a substrate-free film comprising 5 (111) cation planes of the cubic ZrO₂ crystal (P4̄3m) (each face losing 2 O per 45 Å² and gaining 2 F for every O lost) was studied in r2SCAN+rVV10 (remark: not checked against measurements; the film left that phase as it relaxed, and what it became depends on the search), where its effective coordination number in cation layer 1 (counted from the surface, mean of both faces) equals 5.4, its effective coordination number in cation layer 2 (counted from the surface, mean of both faces) equals 6.2 and its effective coordination number in cation layer 3 (counted from the surface, mean of both faces) equals 6.3. Within r2SCAN+rVV10, a free-standing (101) film of 12 cation layers cut from polar orthorhombic (Pca21) HfO2 (polar axis c, with 1 × (OH⁻ added on the positive face and H⁺ added on the negative face) per 36 Å² cell) (remark: not checked against measurements) is found to have an effective coordination number in cation layer 1 (counted from the polarization's positive face) of 5.3, an effective coordination number in cation layer 2 (counted from the polarization's positive face) of 6.8, an effective coordination number in cation layer 3 (counted from the polarization's positive face) of 6.8, an effective coordination number in cation layer 4 (counted from the polarization's positive face) of 6.7, an effective coordination number in cation layer 5 (counted from the polarization's positive face) of 6.8 and an effective coordination number in cation layer 6 (counted from the polarization's positive face) of 6.8.